crystal	case	functional	result
the transition state of the gas-phase protolysis SiH2FI + HF → SiH2F2 + HI	singlet path	ωB97X-D3(BJ)	length of the Si-I bond being cleaved 2.70 Å; Si–I Mayer BO (bond being broken) 0.76; length of the H-F bond being cleaved 1.00 Å; H–F Mayer BO (bond being broken) 0.72; distance between the Si and F atoms of the bond being made 1.97 Å; BO_Mayer(Si–F) of the forming bond 0.47
the reactant complex of the gas-phase protolysis SiH2IOH + H2O → SiH2(OH)2 + HI	singlet	ωB97X-D3(BJ)	d(Si–I) for the bond broken by the reaction 2.45 Å; Mayer bond order of the Si–I bond broken in the reaction 1.05; d(H–O) for the bond broken by the reaction 0.97 Å; Mayer bond order of the H–O bond broken in the reaction 0.97; distance between the Si and O atoms that become bonded in the reaction 3.61 Å; Si–O Mayer BO (bond made in the reaction) 0.00
transition state for the gas-phase ligand-exchange reaction MoI₄ + SiH(CH₃)₃ → MoHI₃ + SiI(CH₃)₃	triplet channel	ωB97X-D3(BJ)	distance between the Si and I atoms of the bond being made 2.87 Å; BO_Mayer(Si–I) of the forming bond 0.44